Simulation summary

amorphous Al2O3 with 7.2 OH per nm², surface Al atom (bonded to 5 O, and to O of the adsorbate; 2.0 Å below the adsorbate-free surface's top heavy atom) beside intact adsorbed HCHO, coverage 0.90 per nm² / r2SCAN ΔSCF on r2SCAN+rVV10 geometries (remark: one small patch, and a learned potential made the glass; the surface is metastable, as it has a lower form; its calibration, in a metal, may not carry over; at best metastable, as a reacted form is lower) / core-level Al 2p3/2 binding energy (from the vacuum level of the adsorbate-free surface, calibrated to one measured line) 79.93 eV
bare NiAl(110) surface, surface Al atom (bonded to 6 Ni and 4 Al, and to Cl of the adsorbate; 0.1 Å above the adsorbate-free surface's top heavy atom) beside intact adsorbed MoOCl4, coverage 1.08 per nm² / PBEsol ΔSCF on r2SCAN+rVV10 geometries (remark: its lab check passed, but had no case like this; may be in another magnetic state; its calibration, in a metal, may not carry over; at best metastable, as a reacted form is lower) / core-level Al 2p3/2 binding energy (from the Fermi level, calibrated to one measured line) 72.83 eV
partially F-terminated AlN(0001) (three F to every four top Al atoms), surface Al atom (bonded to 3 N and F; 1.8 Å below the adsorbate-free surface's top heavy atom) beside intact adsorbed HfCl4, coverage 1.00 per nm² / HSE06 ΔSCF on r2SCAN+rVV10 geometries (remark: its lab check passed, but had no case like this; the slab has an unscreened polarization field; the slab's own field lowers the top's lines by roughly 0.55 eV against the substrate's; its calibration, in a metal, may not carry over; a bond of the surface opens) / core-level Al 2p3/2 binding energy (from the vacuum level of the adsorbate-free surface, calibrated to one measured line) 80.93 eV
bare RuAl(110), surface Al atom (bonded to 6 Ru and 2 Al, and to F of the adsorbate; 0.1 Å above the adsorbate-free surface's top heavy atom; one of 2 alike) beside intact adsorbed MoF6, coverage 1.00 per nm² / r2SCAN ΔSCF on r2SCAN+rVV10 geometries (remark: its lab check passed, but had no case like this; partly dissociated, with a bond stretched by over 18%; its calibration, in a metal, may not carry over; at best metastable, as a reacted form is lower) / core-level Al 2p3/2 binding energy (from the Fermi level, calibrated to one measured line) 72.39 eV